- low-density non-crystalline InGaZnO4 (mass density 5.24 g/cm³), O atom (bonded to 1 In and 2 Ga; 3.00 Å from the defect) at an O vacancy (charge 0; the missing O was bonded to 2 Ga and 1 Zn; nearest metals Ga at 1.6 Å, Ga at 1.7 Å, Zn at 2.6 Å, Ga at 3.3 Å and Zn at 3.5 Å): r2SCAN meta-GGA (remark: such values missed their lab check; a learned potential made the glass) quadrupole coupling C_Q of ¹⁷O 5.53 MHz, field-gradient asymmetry η 0.41